Simulation summary

According to DFT-r2SCAN, Pd3AuIn (Cmcm) has a unscreened plasma energy of free electrons of 5.54 eV, a least unscreened plasma energy over polarisations of 5.41 eV, a plasmonic quality −ε1/ε2 at 633 nm of 0.40, a sunlight absorbed by an opaque piece of 36 %, a daylight through a 10 nm film of 28 % and a width of hyperbolic range of 0.00 eV.